HSE06 run on ferroelectric orthorhombic hafnium dioxide, strontium–tantalum defect pair (Sr_{Hf}–Ta_{Hf}) finished: metastable acceptor ionization energy (0/-) = 0.91 eV, metastable (0/-) CTL below the CBM = 5.18 eV, metastable (2-/3-) CTL above the VBM = 5.53 eV, metastable (2-/3-) CTL below the CBM = 0.55 eV
r²SCAN run on m-zirconium oxide, germanium–germanium defect pair (Ge_{Zr}–Ge_{Zr}) finished: metastable acceptor ionization energy (0/-) = 3.30 eV, metastable (-/2-) CTL above the VBM = 2.69 eV, metastable (2-/3-) CTL above the VBM = 3.73 eV, metastable (3-/4-) CTL above the VBM = 3.17 eV